Compound, Theory, Remark, Result
"a-Ge-Te-As-Sb (31 at.% Te, 17 at.% As and 10 at.% Sb, balance Ge)", r2SCAN+rVV10, a learned potential made the glass, dens. 5.452 g/cm³; modulus of elasticity 36.430 GPa; mean coordination number (MCN) 3.160; average bond length 2.624 Å; ΔE_form 0.089 eV/atom
amorphous niobium titanium oxide (Ti/(Nb+Ti) = 0.39), r2SCAN+rVV10, a learned potential made the glass, dens. 4.299 g/cm³; modulus of elasticity 84.274 GPa; mean cationic coordination number ⟨CN⟩ 5.565; average bond length 1.941 Å; ΔE_form -2.997 eV/atom
amorphous tantalum hafnium oxide (Ta0.8Hf0.2O2.4), r2SCAN+rVV10, a learned potential made the glass, mass density ρm 7.86 g/cm³
amorphous Ti71Nb29 oxide, r2SCAN+rVV10, a learned potential made the glass, mass density ρm 4.15 g/cm³
amorphous As36Ge32Se32, r2SCAN+rVV10, a learned potential made the glass, dens. 4.700 g/cm³; modulus of elasticity 29.184 GPa; mean coordination number (MCN) 2.997; average bond length 2.455 Å; ΔE_form -0.030 eV/atom
amorphous Al84Nb16 oxide, r2SCAN+rVV10, a learned potential made the glass, mass density ρm 3.66 g/cm³
"amorphous silicon magnesium zinc aluminum oxide (Mg/(Si+Mg+Zn+Al) = 0.14, Zn/(Si+Mg+Zn+Al) = 0.14, Al/(Si+Mg+Zn+Al) = 0.08)", r2SCAN+rVV10, a learned potential made the glass, dens. 2.788 g/cm³; modulus of elasticity 77.633 GPa; mean cationic coordination number ⟨CN⟩ 4.071; average bond length 1.747 Å; ΔE_form -2.837 eV/atom
amorphous aluminum germanium oxide (Ge/(Al+Ge) = 0.41), r2SCAN+rVV10, a learned potential made the glass, dens. 3.774 g/cm³; modulus of elasticity 117.135 GPa; mean cationic coordination number ⟨CN⟩ 4.556; average bond length 1.802 Å; ΔE_form -2.526 eV/atom
a-IGTO (Sn:Ga:In = 65:29:6), r2SCAN+rVV10, a learned potential made the glass, mass density ρm 6.40 g/cm³
amorphous Ag22Ge7Se48S23, r2SCAN+rVV10, a learned potential made the glass, dens. 5.031 g/cm³; modulus of elasticity 25.850 GPa; mean coordination number (MCN) 3.353; average bond length 2.523 Å; ΔE_form -0.013 eV/atom
"Fe-B-Ga metallic glass (22 at.% B and 17 at.% Ga, balance Fe)", DFT (r2SCAN), a learned potential made the glass, dens. 7.321 g/cm³; mean coordination number (MCN) 11.76; average bond length 2.478 Å; ΔE_form -0.003 eV/atom
amorphous Sn68Zn32 oxide, r2SCAN+rVV10, a learned potential made the glass, dens. 6.303 g/cm³; modulus of elasticity 118.266 GPa; mean cationic coordination number ⟨CN⟩ 5.373; average bond length 2.049 Å; ΔE_form -1.705 eV/atom